{"formula": "Ti2CBi", "sg": "P63/mmc", "case": "(0001) slab", "xc": "r²SCAN+rVV10", "work function [eV]": 4.94}
{"formula": "PdNb7S16", "sg": "Pmma", "case": "(100) surface", "xc": "r²SCAN+rVV10", "work function [eV]": 6.01}
{"formula": "Al5Ni2Co2Mn", "sg": "R-3m", "case": "(11-20) slab", "xc": "r2SCAN", "work function [eV]": 4.71}
{"formula": "Na3Ta7N12", "sg": "C2/m", "case": "(101) surface", "xc": "r2SCAN", "work function [eV]": 3.43}